Calculated properties

alpha-Al2O3, vacancy–La complex (VO–LaAl), charge +1, spin 1/2, about C1 symmetry, nucleus: La with 10 O at 2.15 to 3.00 Å, part of the defect, 2.99 Å from the atom with the most spin by DD-PBE0 on HSE06 geometries → net spin on the atom (in its Voronoi cell) 0.221 electrons
fluorinated (111) surface of cubic bixbyite In2O3 with 3.4 bridging F atoms per nm², surface In atom (bonded to 5 O, and to O of the adsorbate; 1.5 Å below the adsorbate-free surface's top heavy atom; one of 2 alike) beside reacted HCOOH (split into CHO2 (on In) and H (on O)), adsorbate coverage of 0.56 per nm² by HSE06 ΔSCF on r2SCAN+rVV10 geometries (remark: its lab check passed, but had no case like this; its calibration, in a metal, may not carry over; other products may be lower) → core-level In 3d5/2 binding energy (from the vacuum level of the adsorbate-free surface, calibrated to one measured line) 450.20 eV
hydrogenated amorphous Si network (H12Si108) in which 10% of the atoms are H, reaction Si-Si + H2S → Si-SH + H-Si of one molecule with one Si-Si bond, lowest value found among bonds of this type by PBE0-D3(BJ) on r2SCAN+rVV10 geometries (remark: barely checked against measurements; a learned potential made the glass; some cells of the glass have a lower form; probably about 0.2 eV too low, to judge by coupled cluster on molecules) → transition-state energy (relative to the free gas and the empty glass) 0.21 eV
fluorinated (-111) facet of m-ZrO2 carrying 18.0 F per square nanometre, ligand transfer F* + SnCl4 → Cl* + SnFCl3, which hands Cl to a top Zr atom (originally bonded to 5 F and 3 O), 1.33 nm^2 surface supercell by rev-vdW-DF2//r2SCAN+rVV10 (remark: r2SCAN+rVV10 missed its lab check on barriers; a higher saddle may lie on the way; a more strongly bound state lies off this path; the ligand ends on another atom; the saddle may be that of another motion; the starting site has a lower form; the surface is metastable, as it has a lower form) → overall barrier (largest rise from any state to a later one, desorption included) 1.05 eV
reaction TiBr4* → TiBr3* + Br* on Al-terminated γ-TiAl(110) precovered with 3.7 CH3CH(CH2)CH3 per nm², cell cross-section 1.37 nm^2 by optB88-vdW//rev-vdW-DF2 (remark: the same calculation in rev-vdW-DF2 missed its lab check on clean surfaces' barriers; the surface itself rearranges; the layer rearranges into a higher form than its reference, and a lower one may exist; may include a further rebuilding of the surface; getting through the layer probably has a higher barrier; no saddle, as the path falls straight to the products) → energy of the proposed path's top relative to the gas-phase reactant -0.57 eV
the gas-phase ligand exchange ScBr3 + SiH(CH3)3 → ScHBr2 + SiBr(CH3)3 by collision-limit rate theory on r2SCAN-D4//ωB97X-D3(BJ) (remark: not checked against measurements; no saddle was found, and the real rate may be far lower) → log10 of an upper bound on the rate constant in cm³ molecule⁻¹ s⁻¹ (100 °C, high-pressure limit) -25.4, log10 of an upper bound on the rate constant in cm³ molecule⁻¹ s⁻¹ (200 °C, high-pressure limit) -21.8, log10 of an upper bound on the rate constant in cm³ molecule⁻¹ s⁻¹ (300 °C, high-pressure limit) -19.4, log10 of an upper bound on the rate constant in cm³ molecule⁻¹ s⁻¹ (400 °C, high-pressure limit) -17.7
elementary step *Al(N(CH3)2) → *Al + *N(CH3)2 on the Al termination of Ni2Al3(10-11) by rev-vdW-DF2 → Al-N distance in the transition state (breaking bond) 2.94 Å, magnitude of the transition state's imaginary frequency (rigid slab) 189 cm-1, net Bader charge on the adsorbate in the transition state -0.64 e, zero-point correction to the forward barrier -0.06 eV
(2×2) adatom and rest-atom reconstruction of bare Si(111), Mo atom (in ClMoO2; bonded to 2 O and Cl, and to Si of the surface) of reacted MoO2Cl2 (split into ClMoO2 (on Si) and Cl (on Si)), adsorbate coverage of 0.65 per nm² by r2SCAN ΔSCF on r2SCAN+rVV10 geometries (remark: not checked against measurements; the real surface's full reconstruction is left out; other products may be lower; about the mean of a spin-split line; less sure for a transition metal in a compound) → initial-state part of the Mo 3d5/2 shift (relative to Mo bonded to 2 O and 2 Cl in gaseous MoO2Cl2) -2.34 eV
bare Si0.5Ge0.5(001)-2×1, band of the scissor of SiH2 bonded to two Si (mixed with the antisymmetric deformation of SiH3 bonded to Si; one mode per cell) at the reacting site after the step Si2H6(g) → Si2H5* + H* (at the two atoms of one dimer (bare Si and bare Si)), supercell cross-section 2.5 nm² by DFT (PBEsol) (remark: not checked against measurements; the product may have lower forms) → infrared intensity (per cell, field normal to the surface) 1.1 km/mol
monoclinic HfO2 (P2_1/c), Zr–Nb complex (ZrHf–NbHf), charge -1, spin 1, about C1 symmetry, nucleus: O with 3 Hf at 2.12 to 2.20 Å and 1 Nb at 2.25 Å, 2.25 Å from the atom with the most spin by PBEsol on HSE06 geometries → isotropic ¹⁷O hyperfine coupling a 1.94 MHz, axial ¹⁷O hyperfine coupling b (A∥ = a + 2b) 1.04 MHz, quadrupole coupling eQVzz/h of ¹⁷O -1.18 MHz, net spin on the atom (in its Voronoi cell) 0.050 electrons
F-43m GaSb with [Si_Ga] = 1.1×10²¹ cm⁻³ (6.25% of Ga sites), periodic doping, neutral charge state, lattice vectors held at pristine r2SCAN+rVV10 values, SOC off by TASK on r2SCAN geometries (remark: not checked against measurements) → Fermi level above the conduction band edge (undoped host with as many electrons in rigid bands) 0.700 eV, density of states at the Fermi level (undoped host with as many electrons in rigid bands) 5.5e+21 per eV per cm³
one Se atom on free-standing monolayer 1H-WS2 with two S vacancies, one in each face and as close as they can be by RPBE-D3(0) on r2SCAN+rVV10 geometries (remark: r2SCAN+rVV10 missed the one such barrier measured; bonds of the sheet break open; partly strain, at r2SCAN+rVV10's lattice constant) → energy relative to the free atom (at the transition state for passing through) -0.24 eV, energy relative to an adatom on the pristine sheet (at the transition state for passing through) 1.15 eV
decomposition of AlH(CH3)2* to Al(CH3)2* + H* on the Al/Rh termination of RhAl(110) in the presence of preadsorbed aluminum (15.8 atoms/nm²), cell cross-section 1.01 nm^2 by optB88-vdW//rev-vdW-DF2 (remark: the same calculation in rev-vdW-DF2 missed its lab check on clean surfaces' barriers; the surface itself rearranges; the clean surface was searched harder than the layer; the clean surface's value is doubtful) → energy of the transition state less that on the clean surface, both relative to the gas 1.07 eV
vapor-phase ligand metathesis of GeCl4 with In(CH3)3 giving GeCl3CH3 and In(CH3)2Cl by r2SCAN-D4//ωB97X-D3(BJ) (remark: not checked against measurements) → activation enthalpy at 298 K (from separated reactants, singlet path) 56.7 kJ/mol
Ga at the Σ13 (320)[001] symmetric tilt grain boundary in fcc Cu, substituting for Cu 2.7 Å from the boundary plane, one solute atom per 0.69 nm² by DFT (r2SCAN) (remark: this method missed its lab check) → segregation energy from a substitutional site in bulk Cu (negative if bound) -0.02 eV
chlorinated rutile TiO2(110), with 2.6 terminal Cl and 2.6 bridging Cl per nm², O atom (bonded to H and C, and to Ti of the surface; donating an H bond to Cl) of intact adsorbed EtOH, adsorbate coverage of 0.87 per nm² by HSE06 ΔSCF on r2SCAN+rVV10 geometries (remark: not checked against measurements) → core-level O 1s binding-energy shift (relative to O bonded to H and C in gaseous EtOH) 0.46 eV
hydroxylated hexagonal La2O3(0001) surface with 10.0 OH/nm², reaction O-H* + O-AlMe2* → (O)2AlMe* + CH4 (later ligand exchange; following O-H* + AlMe3 → O-AlMe2* + CH4; the grafted Al is bonded to one O and one OH of the surface), periodic surface cell, 1.20 nm² by r2SCAN+rVV10 (remark: may be largely strain; other bonds change too) → zero-point correction to the reaction energy (to the separated products) -0.01 eV
Ni replacing Al at the coincidence interface between Al3Sc(111) and Ti(0001), 0.87 nm² of interface per solute atom, supercell with 1:4 surface cells, rotation angle 0°, in-plane strains in Ti of -1.6% and -1.6% by DFT (r2SCAN) (remark: not checked against measurements; an idealized interface, with no sites tried inside the Ti; the conductor would break within itself first) → free-surface segregation energy from a substitutional site in bulk Al3Sc (negative if bound) (solute on the Al3Sc fracture surface) 0.54 eV
amorphous GeSe network, one Ar atom, at one cell's bottleneck, in a ring of 7 Ge and 6 Se atoms, centred 2.15 Å from the nearest atom of the undisturbed glass, closest contact Ar to Ge 2.80 Å by transition-state theory on r2SCAN+rVV10 (remark: not checked against measurements; a learned potential made the glass; bonds of the glass change; uncertain by an order of magnitude or more; a real film may be far more permeable) → log10 of the permeability in mol/(m s Pa) (that cell's, dilute gas, 25 °C) -56.3, log10 of the permeability in mol/(m s Pa) (that cell's, dilute gas, 200 °C) -40.7, log10 of the permeability in mol/(m s Pa) (that cell's, dilute gas, 400 °C) -32.7
amorphous indium-zinc oxide (1:5 In:Zn), Zn atom (bonded to 4 O; 2.35 Å from the defect) at interstitial H (charge -1; as a hydroxyl; nearest metals Zn at 2.4 Å, Zn at 2.4 Å, Zn at 2.4 Å, Zn at 2.6 Å and Zn at 2.7 Å) by DFT (r2SCAN) (remark: such values missed their lab check; a learned potential made the glass; metals trap two of the electrons, and in HSE06 such forms are almost never as stable as charge +1; includes a lasting rearrangement of the glass; the sign means little, as η is near 1) → quadrupole coupling C_Q of ⁶⁷Zn 21.5 MHz, field-gradient asymmetry η 0.90
OH adsorbate on Rh(211) predosed with 1.7 hfac per square nanometre, 1.78 nm² cell, hfac: hexafluoroacetylacetonate by rev-vdW-DF2 (remark: this method missed its lab check on clean surfaces; the layer has a lower arrangement that the search missed; the search may have missed a lower arrangement of the layer) → formation energy (against H2O(g) and H2(g)) -0.60 eV
hydroxylated rutile SnO2(110), with 4.7 terminal OH and 4.7 bridging OH per nm², ordered monolayer of the aminosilane C16H37NSi (O-H* + R-SiMe2(NMe2) → O-SiMe2R* + HNMe2, R = dodecyl), packing density 2.33 molecules/nm², 1 per supercell by optB88-vdW on rev-vdW-DF2 geometries (remark: not checked against measurements; sensitive to the slab's thickness) → reaction energy per molecule (from the uncoated surface and the gas, negative if favourable) -2.01 eV
S_N-doped cubic BN (F-43m) at 1.56% N-site occupancy (1.3×10^21 cm^-3), periodic charge-neutral doping, pristine r2SCAN lattice constants, SOC not included by TASK on r2SCAN geometries (remark: not checked against measurements) → shift of the valence band edge on doping (aligned at the host's cores) 0.010 eV, spectral weight kept by the valence band edge 99 %, share of the valence band edge on S 2.1 %, shift of the conduction band edge on doping (aligned at the host's cores) -0.169 eV, spectral weight kept by the conduction band edge 98 %, share of the conduction band edge on S 5.1 %
wurtzite GaN (P6_3mc), S–Fe complex (SN–FeGa), charge state 0, Cs symmetry by HSE06 at r2SCAN's lattice → mean distance from S to 3 Ga neighbours (for the defect's S) 2.234 Å